the gas-phase reaction W(C6H6)2 → W(C6H6) + C6H6 by rev-vdW-DF2//PBE0-D3(BJ) (remark: not checked against measurements; a ground state's spin is unsure) -> reaction enthalpy at 298 K 390.3 kJ mol⁻¹
anatase-type TiO₂ doped with 1 Ti-site Gd and 1 O-site F per 8 formula units, Cm symmetry, lowest in energy of the configurations tested, zero-stress cell, axes as in ideal anatase (a ≤ b), single domain at constant strain and 0 K by r²SCAN+rVV10 with PBEsol's Born charges and ε∞ (remark: this method missed its lab check; a very soft mode makes the permittivity uncertain along one axis; functionals disagree over twofold along one direction; the cell is polar, so this may be a frozen ferroelectric's response) -> mean zero-frequency dielectric permittivity ε(0) 79.6, εs along a 38.3, static dielectric constant along b 176, εc(0) 24.1
CHOH* dissociation into CH* and OH* on Cu(111) by r²SCAN+rVV10//rev-vdW-DF2 (remark: the same calculation in rev-vdW-DF2 missed its lab check) -> Ea from the adsorbed reactant 0.84 eV
dissociative ionization of gaseous GeCl₂(OH) to GeCl₂⁺ + OH + 2e⁻ by electron impact by CCSD(T)//ωB97X-D3(BJ) (remark: not checked against measurements) -> 0 K thermochemical threshold energy 12.38 eV